{"formula": "hexagonal-diamond Ge", "sg": "P63/mmc", "case": "-1% [1-100] uniaxial strain", "xc": "r2SCAN", "mean transverse strain [%]": 0.165}
{"formula": "CuW4", "sg": "I4/m", "xc": "r2SCAN", "remark": "doubtful: the average over energy may be far from the value at the Fermi level itself, and can even change the other way", "density of states within about 0.2 eV of the Fermi level [states/eV per atom]": 0.663}
{"formula": "Al2B2SbAs3", "sg": "Cm", "xc": "LDA", "remark": "doubtful: it includes the strain energy of another functional's geometry", "formation energy [eV/atom]": 0.09}
{"formula": "MgCa2Se3", "sg": "P-3m1", "xc": "r2SCAN", "volume [Å³/atom]": 24.2}
{"formula": "Re2Se3Te", "sg": "P-6m2", "xc": "r2SCAN+rVV10", "volume [Å³/atom]": 22.0}
{"formula": "BiRb3Se4", "sg": "I-43m", "xc": "PBEsol", "formation energy [eV/atom]": -0.73}
{"formula": "WTiTa", "sg": "Imma", "xc": "EAM (force field)", "shear modulus (Hill average) [GPa]": 73.29, "Young's modulus (Hill average) [GPa]": 194.2, "Poisson's ratio (Hill average)": 0.325, "longitudinal speed of sound in a polycrystal [km/s]": 4.735, "transverse speed of sound in a polycrystal [km/s]": 2.410, "elastic Debye temperature [K]": 306.2}
{"formula": "Co6AlP4", "sg": "P-6m2", "xc": "PBEsol", "density of states within about 0.4 eV of the Fermi level [states/eV per atom]": 0.587, "shear modulus (Hill average) [GPa]": 90.68, "Young's modulus (Hill average) [GPa]": 241.2, "elastic constant C11 [GPa]": 383.0, "elastic constant C12 [GPa]": 151.5, "elastic constant C13 [GPa]": 185.6}
{"formula": "SnCdNaTlS4", "sg": "I-4", "xc": "PBEsol", "elastic Debye temperature [K]": 150.9}
{"formula": "Sn2Ir", "sg": "P42/mnm", "xc": "HSE12", "density of states within about 0.2 eV of the Fermi level [states/eV per atom]": 0.173, "energy relative to the Fm-3m structure [meV/atom]": 80.20}
{"formula": "Zn2Cd4Se2Te3S", "sg": "P1", "xc": "HSE06", "volume [Å³/atom]": 29.2}
{"formula": "InTlRb2O4", "sg": "P2/m", "case": "+2% equibiaxial strain in (010)", "xc": "PBEsol", "static dielectric constant": 14.1}
{"formula": "Al2RhIr", "sg": "Cmme", "xc": "PBEsol", "remark": "without LO-TO splitting", "highest zone-center phonon frequency [cm-1]": 420}
{"formula": "Nb4Ti", "sg": "R-3m", "xc": "BLYP", "volume [Å³/atom]": 18.6}
{"formula": "Al3BN2P2", "sg": "P-4m2", "case": "+0.8% biaxial strain in the (001) plane", "xc": "HISS", "computed smallest direct gap [eV]": 1.643, "energy relative to the unstrained cell [meV/atom]": 1.292, "mean in-plane stress, positive in tension [GPa]": 2.015}
{"formula": "Mg3Y", "sg": "Pm-3m", "xc": "r2SCAN", "density of states within about 0.2 eV of the Fermi level [states/eV per atom]": 0.802, "mean Fermi velocity [10⁵ m/s]": 5.003}
{"formula": "GaGd3C", "sg": "Pm-3m", "xc": "PBEsol", "lowest optical phonon at the zone centre (negative if imaginary) [cm⁻¹]": 45.01}
{"formula": "GaZr2Sb3", "sg": "P-4m2", "xc": "PET-OMAD-S (machine-learned potential)", "formation energy [eV/atom]": -0.65}
{"formula": "BeMg4S4Te", "sg": "R3m", "xc": "PET-OMAD-S (machine-learned potential)", "shear modulus (Hill average) [GPa]": 14.38, "Young's modulus (Hill average) [GPa]": 39.57, "elastic constant C11 [GPa]": 70.66, "elastic constant C12 [GPa]": 44.05, "elastic constant C13 [GPa]": 37.13, "elastic constant C33 [GPa]": 104.7}
{"formula": "Nb4Hf", "sg": "R-3m", "case": "fixed TiNb4 cell", "xc": "r2SCAN", "lowest optical phonon at the zone centre (negative if imaginary) [cm⁻¹]": 109.6}
{"formula": "rhombohedral NbKO3", "sg": "R3m", "case": "-0.75% [1-100] uniaxial strain", "xc": "r2SCAN", "energy relative to the unstrained cell [meV/atom]": 0.277, "uniaxial stress, positive in tension [GPa]": -0.702}
{"formula": "Rh2ZrHfSb2", "sg": "R3m", "xc": "HSEsol", "computed smallest direct gap [eV]": 2.082}
{"formula": "Sc2In3YN6", "sg": "C2/m", "xc": "LDA", "remark": "doubtful", "mean electron effective mass [m_e]": 0.62}
{"formula": "rocksalt LaO", "case": "+1.5% equibiaxial strain in (001)", "xc": "r2SCAN", "resistivity times mean free path, ρλ (in the basal plane) [10⁻¹⁶ Ω m²]": 8.959, "resistivity times mean free path, ρλ (along c) [10⁻¹⁶ Ω m²]": 8.666, "energy relative to the unstrained cell [meV/atom]": 6.582, "mean in-plane stress, positive in tension [GPa]": 3.949}